compound & space group & case & method & remark & result \\
\hline
CdAt2 & R-3m & sheet, 2 layers & r²SCAN+D3(BJ) & - & calculated band gap E$_{g}$ 2.19 eV \\
MoLa$_{2}$MgO$_{6}$ & R-3 & neutral La vacancy defect, 30-atom supercell, elemental reference states & GGA-PBEsol & - & energy of formation 4.15 eV \\
WMoSe2Te2 & Cm & sheet, 2 layers & HSE06+D3 & - & E$_{vac}$ − E$_{VBM}$ 5.21 eV \\
ScZrZn2 & Fm-3m & - & r²SCAN & - & cell volume per atom 18.4 Å³ per atom \\
GaAl3N3P & Amm2 & neutral P vacancy, 64-atom cell & r²SCAN & - & net spin magnetisation per cell 1 μB; largest atomic spin magnetic moment 0.042 μB \\
Si$_{2}$GeSn & Pmm2 & substitutional As on the Sn site (next to 2 Ge and 2 Sn), 1/8 substitution & HSE & - & substitution energy 0.08 eV \\
NbInO$_{3}$ & R-3 & - & GW (G0W0 from r²SCAN) & - & calculated direct gap E$_{g}$,dir 2.304 eV \\
SnIn$_{2}$O$_{5}$ & Cmcm & substitutional Ga on the In site, 1/8 substitution & SOGGA11 & doubtful: it includes the strain energy of another functional's geometry & substitution energy -0.16 eV \\